Simulation summary

- Ir5Ge7 (space group I4mm), Fe substituting for Ir (5-fold site), 1 in 15: r2SCAN-L (remark: doubtful: it includes the strain energy of another functional's geometry) substitution energy 0.94 eV
- Bi3TaO7 (space group C2221), Mo substituting for Ta, 1 in 4: SOGGA (remark: doubtful: it includes the strain energy of another functional's geometry) substitution energy 3.70 eV
- pyrite-type PbO₂ (space group Pa3̄, No. 205), Pb-site In (In_Pb), site fraction 1/8: r2SCAN+rVV10 substitution energy -0.30 eV
- CuInTe2 (space group I-42d), Sr substituting for In, 1 in 8: BEEF-vdW (remark: doubtful: it includes the strain energy of another functional's geometry) substitution energy -1.41 eV
- Pt₃RuSr₂Ge₄ (space group P4̄m2, No. 115), Pt-site Ni (Ni_Pt) (4-fold site), site fraction 1/9: r2SCAN+rVV10 (remark: doubtful: it includes the strain energy of another functional's geometry) substitution energy 1.14 eV
- Au4Sn3 (space group I-43d), Bi substituting for Sn, 1 in 12: DFT (PBEsol) substitution energy 0.26 eV
- PtHfSi (space group Pnma, No. 62), Si-site Fe (Fe_Si), site fraction 1/8: DFT (r2SCAN) substitution energy 2.43 eV
- wurtzite ZnS (space group P63mc), Ta substituting for Zn, 1 in 18: DFT (r2SCAN) substitution energy 3.43 eV
- PtRhGe (space group F4̄3m, No. 216), Rh-site Pd (Pd_Rh), site fraction 1/8: SevenNet-l3i5 (machine-learned potential) substitution energy -0.02 eV
- NbZrCN (space group P3m1, No. 156), Zr-site Hf (Hf_Zr) (site 3 of 3), site fraction 1/12: hybrid DFT (HSE06) substitution energy 0.03 eV
- YSc3Cu4 (space group P4/mmm), Zr substituting for Sc (site 3 of 3), 1 in 12: optPBE-vdW (remark: doubtful: it includes the strain energy of another functional's geometry) substitution energy 0.37 eV
- WSi₄C₅ (space group R3m, No. 160), W-site vanadium, site fraction 1/4: PET-MAD-S 1.6 (machine-learned potential) substitution energy -1.05 eV